## Sr2ThSi2O8 [No. 166]
HSE results
computed minimum vertical gap between the valence and conduction bands: 6.37 eV

## LiCo4AlO8 (lithium cobalt aluminum oxide) [No. 216]
r2SCAN+U results
D_calc: 5.28 g/cc
ΔE vs. competing phases: -7 meV per atom

## K2InGaSn4 intermetallic [No. 9]
r²SCAN results
bulk modulus B0: 36 GPa

## Y4GeSi3O14 (101) [No. 6]
r²SCAN results
specific surface energy: 1.07 J m-2